DFT results

Crystal & Space group & System & Theory & Result \\
\hline
MgCoNi & Amm2 & - & a learned potential, on slabs that it relaxed and DFT didn't & mean surface energy γ of the equilibrium morphology (slabs relaxed by ML force field, not by DFT) 1.84 J m⁻²; surface area share of the dominant form in the equilibrium morphology (slabs relaxed by ML potential, not DFT) 21 %; flatness of the equilibrium crystal shape from slabs relaxed with a machine-learning potential rather than DFT 1; equilibrium morphology elongation (slabs optimised with an ML potential, not with DFT) 1.06; sphericity Ψ of the Wulff construction from slabs optimized with a machine-learned interatomic potential and not with DFT 0.97 \\
Hf$_{5}$Sc$_{5}$Ge$_{6}$ & Amm2 & - & a learned potential, on slabs that it relaxed and DFT didn't & mean surface energy γ of the equilibrium morphology (slabs relaxed by ML force field, not by DFT) 1.90 J m⁻²; surface area share of the dominant form in the equilibrium morphology (slabs relaxed by ML potential, not DFT) 20 %; flatness of the equilibrium crystal shape from slabs relaxed with a machine-learning potential rather than DFT 1.099; equilibrium morphology elongation (slabs optimised with an ML potential, not with DFT) 1; sphericity Ψ of the Wulff construction from slabs optimized with a machine-learned interatomic potential and not with DFT 0.97 \\
MgBa$_{2}$O$_{3}$ & C2/c & - & a learned potential, on slabs that it relaxed and DFT didn't & mean surface energy γ of the equilibrium morphology (slabs relaxed by ML force field, not by DFT) 0.86 J m⁻²; surface area share of the dominant form in the equilibrium morphology (slabs relaxed by ML potential, not DFT) 23 %; flatness of the equilibrium crystal shape from slabs relaxed with a machine-learning potential rather than DFT 1.09; equilibrium morphology elongation (slabs optimised with an ML potential, not with DFT) 1.093; sphericity Ψ of the Wulff construction from slabs optimized with a machine-learned interatomic potential and not with DFT 0.92 \\
CoTbSi & P4/nmm & - & a learned potential, on slabs that it relaxed and DFT didn't & mean surface energy γ of the equilibrium morphology (slabs relaxed by ML force field, not by DFT) 1.50 J m⁻²; surface area share of the dominant form in the equilibrium morphology (slabs relaxed by ML potential, not DFT) 38 %; flatness of the equilibrium crystal shape from slabs relaxed with a machine-learning potential rather than DFT 1.698; equilibrium morphology elongation (slabs optimised with an ML potential, not with DFT) 1; sphericity Ψ of the Wulff construction from slabs optimized with a machine-learned interatomic potential and not with DFT 0.89 \\
AgCr3O8 & C2/m & - & a learned potential, on slabs that it relaxed and DFT didn't & mean surface energy γ of the equilibrium morphology (slabs relaxed by ML force field, not by DFT) 0.57 J m⁻²; surface area share of the dominant form in the equilibrium morphology (slabs relaxed by ML potential, not DFT) 42 %; flatness of the equilibrium crystal shape from slabs relaxed with a machine-learning potential rather than DFT 1.59; equilibrium morphology elongation (slabs optimised with an ML potential, not with DFT) 1.12; sphericity Ψ of the Wulff construction from slabs optimized with a machine-learned interatomic potential and not with DFT 0.874 \\
In$_{4}$NiSr & Cmcm & - & a learned potential, on slabs that it relaxed and DFT didn't & mean surface energy γ of the equilibrium morphology (slabs relaxed by ML force field, not by DFT) 0.97 J m⁻²; surface area share of the dominant form in the equilibrium morphology (slabs relaxed by ML potential, not DFT) 30 %; flatness of the equilibrium crystal shape from slabs relaxed with a machine-learning potential rather than DFT 1.01; equilibrium morphology elongation (slabs optimised with an ML potential, not with DFT) 1.01; sphericity Ψ of the Wulff construction from slabs optimized with a machine-learned interatomic potential and not with DFT 0.97 \\
CdCuAgSiSe$_{4}$ & Pc & - & a learned potential, on slabs that it relaxed and DFT didn't & mean surface energy γ of the equilibrium morphology (slabs relaxed by ML force field, not by DFT) 0.41 J m⁻²; surface area share of the dominant form in the equilibrium morphology (slabs relaxed by ML potential, not DFT) 42 %; flatness of the equilibrium crystal shape from slabs relaxed with a machine-learning potential rather than DFT 1.543; equilibrium morphology elongation (slabs optimised with an ML potential, not with DFT) 1.44; sphericity Ψ of the Wulff construction from slabs optimized with a machine-learned interatomic potential and not with DFT 0.85 \\
Ga$_{2}$Mn$_{2}$LuC & P4/mmm & - & a learned potential, on slabs that it relaxed and DFT didn't & mean surface energy γ of the equilibrium morphology (slabs relaxed by ML force field, not by DFT) 1.85 J m⁻²; surface area share of the dominant form in the equilibrium morphology (slabs relaxed by ML potential, not DFT) 37 %; flatness of the equilibrium crystal shape from slabs relaxed with a machine-learning potential rather than DFT 1.23; equilibrium morphology elongation (slabs optimised with an ML potential, not with DFT) 1; sphericity Ψ of the Wulff construction from slabs optimized with a machine-learned interatomic potential and not with DFT 0.97 \\
ZrNi3Si2 & C2/m & - & a learned potential, on slabs that it relaxed and DFT didn't & mean surface energy γ of the equilibrium morphology (slabs relaxed by ML force field, not by DFT) 2.40 J m⁻²; surface area share of the dominant form in the equilibrium morphology (slabs relaxed by ML potential, not DFT) 27.9 %; flatness of the equilibrium crystal shape from slabs relaxed with a machine-learning potential rather than DFT 1.04; equilibrium morphology elongation (slabs optimised with an ML potential, not with DFT) 1; sphericity Ψ of the Wulff construction from slabs optimized with a machine-learned interatomic potential and not with DFT 0.96 \\
TlSbTe2 & R-3m & face: (0 0 1) & a learned potential, on slabs that it relaxed and DFT didn't & mean surface energy γ of the equilibrium morphology (slabs relaxed by ML force field, not by DFT) 0.36 J m⁻²; surface area share of the dominant form in the equilibrium morphology (slabs relaxed by ML potential, not DFT) 18 %; flatness of the equilibrium crystal shape from slabs relaxed with a machine-learning potential rather than DFT 1.09; equilibrium morphology elongation (slabs optimised with an ML potential, not with DFT) 1; sphericity Ψ of the Wulff construction from slabs optimized with a machine-learned interatomic potential and not with DFT 0.96; {001} contribution to the surface area of the equilibrium crystal shape (ECS), from slabs optimized with an ML potential rather than DFT 9 % \\
Ga$_{3}$PdSr & Cmcm & face: (0 1 0) & a learned potential, on slabs that it relaxed and DFT didn't & mean surface energy γ of the equilibrium morphology (slabs relaxed by ML force field, not by DFT) 1.12 J m⁻²; surface area share of the dominant form in the equilibrium morphology (slabs relaxed by ML potential, not DFT) 24 %; flatness of the equilibrium crystal shape from slabs relaxed with a machine-learning potential rather than DFT 1.008; equilibrium morphology elongation (slabs optimised with an ML potential, not with DFT) 1; sphericity Ψ of the Wulff construction from slabs optimized with a machine-learned interatomic potential and not with DFT 0.97; {010} contribution to the surface area of the equilibrium crystal shape (ECS), from slabs optimized with an ML potential rather than DFT 2 % \\
alpha-quartz-type BeF$_{2}$ & - & - & a learned potential, on slabs that it relaxed and DFT didn't & mean surface energy γ of the equilibrium morphology (slabs relaxed by ML force field, not by DFT) 0.87 J m⁻²; surface area share of the dominant form in the equilibrium morphology (slabs relaxed by ML potential, not DFT) 25 %; flatness of the equilibrium crystal shape from slabs relaxed with a machine-learning potential rather than DFT 1; equilibrium morphology elongation (slabs optimised with an ML potential, not with DFT) 1.03; sphericity Ψ of the Wulff construction from slabs optimized with a machine-learned interatomic potential and not with DFT 0.973 \\
LiNbO3-type ZnSnO3 & R3c & - & a learned potential, on slabs that it relaxed and DFT didn't & mean surface energy γ of the equilibrium morphology (slabs relaxed by ML force field, not by DFT) 1.80 J m⁻²; surface area share of the dominant form in the equilibrium morphology (slabs relaxed by ML potential, not DFT) 41 %; flatness of the equilibrium crystal shape from slabs relaxed with a machine-learning potential rather than DFT 1; equilibrium morphology elongation (slabs optimised with an ML potential, not with DFT) 1; sphericity Ψ of the Wulff construction from slabs optimized with a machine-learned interatomic potential and not with DFT 0.955 \\
SnHf$_{3}$O$_{8}$ & P$\bar{1}$ & - & a learned potential, on slabs that it relaxed and DFT didn't & mean surface energy γ of the equilibrium morphology (slabs relaxed by ML force field, not by DFT) 1.57 J m⁻²; surface area share of the dominant form in the equilibrium morphology (slabs relaxed by ML potential, not DFT) 21 %; flatness of the equilibrium crystal shape from slabs relaxed with a machine-learning potential rather than DFT 1.12; equilibrium morphology elongation (slabs optimised with an ML potential, not with DFT) 1.011; sphericity Ψ of the Wulff construction from slabs optimized with a machine-learned interatomic potential and not with DFT 0.91 \\
MnBO$_{3}$ & C2/c & - & a learned potential, on slabs that it relaxed and DFT didn't & mean surface energy γ of the equilibrium morphology (slabs relaxed by ML force field, not by DFT) 0.83 J m⁻²; surface area share of the dominant form in the equilibrium morphology (slabs relaxed by ML potential, not DFT) 49 %; flatness of the equilibrium crystal shape from slabs relaxed with a machine-learning potential rather than DFT 1.7; equilibrium morphology elongation (slabs optimised with an ML potential, not with DFT) 1.08; sphericity Ψ of the Wulff construction from slabs optimized with a machine-learned interatomic potential and not with DFT 0.798 \\
NiTeO$_{4}$ & P2$_{1}$/c & - & a learned potential, on slabs that it relaxed and DFT didn't & mean surface energy γ of the equilibrium morphology (slabs relaxed by ML force field, not by DFT) 1.47 J m⁻²; surface area share of the dominant form in the equilibrium morphology (slabs relaxed by ML potential, not DFT) 25 %; flatness of the equilibrium crystal shape from slabs relaxed with a machine-learning potential rather than DFT 1.01; equilibrium morphology elongation (slabs optimised with an ML potential, not with DFT) 1.452; sphericity Ψ of the Wulff construction from slabs optimized with a machine-learned interatomic potential and not with DFT 0.94 \\